Y on Hf's site next to interstitial Cu in monoclinic HfO2 in P21/c (in its lowest form at each charge) was studied in HSE06 (remark: not checked against measurements), where its change in formation energy at a hydrostatic volume change of -1.5% (charge +2, Fermi level at the valence band top) equals 254 meV, its change in formation energy at a hydrostatic volume change of +1.5% (charge +2, Fermi level at the valence band top) equals -280 meV, its change in formation energy at -2% biaxial strain in the (001) plane (charge +2, Fermi level at the valence band top) equals 475 meV, its change in formation energy at +2% biaxial strain in the (001) plane (charge +2, Fermi level at the valence band top) equals -542 meV, its change in formation energy at -1% strain under uniaxial stress along [100] (charge +2, Fermi level at the valence band top) equals 102 meV and its change in formation energy at +1% strain under uniaxial stress along [100] (charge +2, Fermi level at the valence band top) equals -112 meV.
Within rev-vdW-DF2, the band of the O-H stretch of weakly hydrogen-bonded OH bonded to Si (the higher in wavenumber of 2 such; 3 modes per cell) at the reacting site before the step O-H* + SiMe3Cl → O-SiMe2Cl* + CH4 on alpha-cristobalite SiO2 (101) surface carrying 4.9 × 10¹⁴ single silanols/cm² (supercell cross-section 1.6 nm²) (remark: not checked against measurements) is found to have an infrared intensity (per cell, field normal to the surface) of 8.3 km/mol.
The band of the O-H stretch of hydrogen-bonded OH bonded to two Al (the highest in wavenumber of 4 such; one mode per cell) at the reacting site after the step O-H* + (O)2HfCl2* → (O)3HfCl* + HCl (earlier: HfCl4 binds at O-H and loses Cl as HCl, then the grafted group loses Cl as HCl to another O-H) on hydroxylated (0001) surface of α-Al2O3 at a bridging OH coverage of 15.3 nm⁻² (supercell cross-section 1.4 nm²) was studied in PBEsol (remark: not checked against measurements; the product may have lower forms), where its infrared intensity (per cell, field normal to the surface) equals 1.2 km/mol.
the MoOCl4/B2H6 thermal ALD process for Mo on Mo(111) (doses: 10 Pa for 2 s then 100 Pa for 10 s, with 5 s purges) was studied in a mean-field microkinetic model on optB88-vdW//rev-vdW-DF2 (worse than guessing on published processes) (remark: this model missed its lab check; saturation is unsure, as dense layers rebuild the surface; self-limited growth), where its net Mo growth per cycle (300 °C) equals 3.6 atoms/nm².
H2O adsorbed on Rh(211) precovered with 7.5 O per nm² (1.07 nm² cell) was studied in RPBE//rev-vdW-DF2 (remark: the same calculation in rev-vdW-DF2 missed its lab check on clean surfaces), where its adsorption energy (negative if bound) equals -0.12 eV and its change in adsorption energy from the clean surface (positive if weaker) equals 0.11 eV.
Au on Si's site next to interstitial Cr in diamond cubic Si in Fd-3m (charge -1, spin 2, about Cs symmetry, nucleus: Si with 4 Si at 2.31 to 2.36 Å, 4.8 Å from the atom with the most spin, mean of 2 alike) was studied in DD-PBE0 on HSE06 geometries (remark: sensitive to the k-mesh; the isotropic part lacks core polarization), where its isotropic ²⁹Si hyperfine coupling a equals -9.63 MHz and its axial ²⁹Si hyperfine coupling b (A∥ = a + 2b) equals -0.33 MHz.
Hf on Ta's site in TaSi2 in P6222 was studied in optB86b-vdW on r2SCAN geometries (remark: not checked against measurements), where its solution energy (against bulk Hf and bulk Ta) equals -0.16 eV.
CH3 on Si-terminated CoSi2(111) with a preadsorbed CH2CHCH2 density of 6.3 × 10¹⁴ cm⁻² (cell cross-section 1.12 nm^2) was studied in rev-vdW-DF2 (remark: the surface itself rearranges; the search may have missed a lower arrangement of the layer), where its net Bader charge on the adsorbate equals -0.66 e, its work function change on adsorption equals 0.07 eV and its highest harmonic wavenumber of the adsorbate equals 3065 cm-1.
The etch step (*N)(*O)2Si(NH2) + HF(g) + H2O(g) → (*N)(*O)2SiF + H2O(g) + NH3(g) (HF replacing NH2, with H2O as the proton's relay) on non-crystalline Si2N2O with functional groups at areal densities of 1.7 nm⁻² (NH2), 3.4 nm⁻² (OH) and 3.4 nm⁻² (NH) (at the Si atom initially bonded to two O (1.63, 1.64 Å) and two N (1.71, 1.72 Å), 1.71 Å bond cleaved, 1.18 nm² surface cell) was studied in transition-state theory on r2SCAN+rVV10 (remark: this method missed its lab check on barriers; its edge-sharing tetrahedra may be unusually reactive; one patch of a glass that a learned potential made; one site of one small amorphous model; the products lie above the transition state; the surface is metastable, as it has a lower form), where its log10 of the rate constant of crossing the barrier in s⁻¹ (from the adsorbed state, 25 °C) equals 0.2, its log10 of the rate constant of crossing the barrier in s⁻¹ (from the adsorbed state, 250 °C) equals 5.0 and its log10 of the rate constant of crossing the barrier in s⁻¹ (from the adsorbed state, 600 °C) equals 7.5.
A vanadium atom occupying a carbon lattice site in 3C-silicon carbide in F-43m (charge state +1, 2 unpaired electrons, off-site V resembling a vacancy-interstitial pair, free-carrier scattering neglected, defect concentration 1 × 10²⁰ cm⁻³) was studied in HSE06 (partly with r2SCAN force constants) + T-matrix and Boltzmann transport (remark: the same calculation in r2SCAN missed its lab check on dopants that give free carriers; the defect's scattering is probably a little low; leaves out scattering by the defect's spin or reorientation; may not be converged in the phonon mesh), where its reduction of the lattice thermal conductivity at 300 K equals 71 % and its added thermal resistivity at 300 K equals 4.5 m K/kW.